DFT results

[RPBE//r2SCAN+rVV10] initially unpassivated ruthenium (0001) surface with sulfur adsorbed to an areal density of 1.3 atoms/nm², 0.76 nm² cell (remark: r2SCAN+rVV10 missed its lab check on level shifts): electron work function = 4.86 eV, ΔWF vs. unmodified surface = 0.06 eV
[r2SCAN+rVV10] fully strained (unrelaxed in-plane) epitaxial W layer on Ta(100), 1 monolayer: surface work function = 4.11 eV, min. distance, first deposited layer to substrate tantalum atoms = 2.65 Å, first-layer Bader charge per atom = -0.61 e, absolute Hirshfeld spin moment per atom of the top layer = 0.00 μ_B, d-band center of the top layer relative to the Fermi level = 0.25 eV
[r2SCAN+rVV10] pseudomorphic Nb on Mo(100), 1 monolayer (remark: the slab's magnetism may be an artefact): surface work function = 3.83 eV, min. distance, first deposited layer to substrate molybdenum atoms = 2.71 Å, first-layer Bader charge per atom = 0.28 e, absolute Hirshfeld spin moment per atom of the top layer = 0.81 μ_B, d-band center of the top layer relative to the Fermi level = 0.59 eV
[r2SCAN+rVV10] fully strained (unrelaxed in-plane) epitaxial Co layer on Nb(110), 2 monolayers: surface work function = 4.18 eV, min. distance, first deposited layer to substrate niobium atoms = 2.58 Å, first-layer Bader charge per atom = -0.34 e, absolute Hirshfeld spin moment per atom of the top layer = 2.10 μ_B, d-band center of the top layer relative to the Fermi level = -1.82 eV
[rev-vdW-DF2] an adlayer of CH3 on Ir(111), 1.03 nm² cell: φ (coverage 7.8 nm⁻²) = 4.86 eV, adsorbate Bader charge, averaged over the adlayer, at 7.8 adsorbates/nm² = -0.14 e, φ (coverage 8.7 nm⁻²) = 4.75 eV, adsorbate Bader charge, averaged over the adlayer, at 8.7 adsorbates/nm² = -0.15 e, φ (coverage 9.7 nm⁻²) = 4.73 eV, adsorbate Bader charge, averaged over the adlayer, at 9.7 adsorbates/nm² = -0.14 e
[r2SCAN+rVV10] fully strained (unrelaxed in-plane) epitaxial Ag layer on Al(111), 1 monolayer: surface work function = 4.69 eV, min. distance, first deposited layer to substrate aluminum atoms = 2.78 Å, absolute Hirshfeld spin moment per atom of the top layer = 0.00 μ_B, d-band center of the top layer relative to the Fermi level = -4.78 eV
[r2SCAN+rVV10] lone ruthenium adatom on suspended monolayer graphene with a subnanometre one-ring pore (six C atoms removed) whose 6 edge atoms are each capped by one fluorine atom, where it lands, in a periodic sheet of 72 atoms: Φ (atom side) = 3.76 eV
[rev-vdW-DF2] SiF adsorbed on Mo(111), 1.2 nm² cell: φ (coverage 0.8 nm⁻²) = 4.65 eV, adsorbate Bader charge, averaged over the adlayer, at 0.8 adsorbates/nm² = -0.50 e, φ (coverage 2.5 nm⁻²) = 5.00 eV, adsorbate Bader charge, averaged over the adlayer, at 2.5 adsorbates/nm² = -0.56 e, φ (coverage 5.8 nm⁻²) = 5.91 eV, adsorbate Bader charge, averaged over the adlayer, at 5.8 adsorbates/nm² = -0.45 e